## NbPt₅Cu (P4/mmm, No. 123)
r2SCAN results
V/N: 15.7 Å³ per atom

## Co₂NiP (I-4, No. 82)
r2SCAN results
V/N: 10.7 Å³ per atom

## Mg₂PdAu (Fm-3m, No. 225)
r2SCAN results
V/N: 16.5 Å³ per atom

## LiTlO (R-3m, No. 166)
r²SCAN+rVV10 results
V/N: 15.1 Å³ per atom

## Gd₃MnB₇ (Cmcm, No. 63)
r2SCAN results
V/N: 11.8 Å³ per atom

## Cs₂RbInAs₂ (Ibam, No. 72)
r²SCAN+rVV10 results
V/N: 37.5 Å³ per atom

## Tl₃PuBr₆ (P2₁/c, No. 14)
r²SCAN+U results
V/N: 37.2 Å³ per atom

## LiBaHf₂F₁₁ (I4/m, No. 87)
r2SCAN results
V/N: 12.4 Å³ per atom

## LaAu₆Al (P4/mmm, No. 123)
r2SCAN results
V/N: 20.7 Å³ per atom

## CaLa3 (R-3m)
r2SCAN results
V/N: 39.3 Å³ per atom

## Ba₅Rh₂Au (I4/mcm, No. 140)
r2SCAN results
V/N: 34.3 Å³ per atom

## BaSnTe₃ (C2/m, No. 12)
r²SCAN+rVV10 results
V/N: 38.7 Å³ per atom

## Y(HCO2)3 (R3m)
r2SCAN results
V/N: 9.4 Å³ per atom

## Sr2Cu4AlSi (P-3m1)
r2SCAN results
V/N: 20.3 Å³ per atom

## Ti₆RhGa (Amm2, No. 38)
r2SCAN results
V/N: 16.3 Å³ per atom

## NiFeCr₄S₈ (F-43m, No. 216)
r2SCAN results
V/N: 17.2 Å³ per atom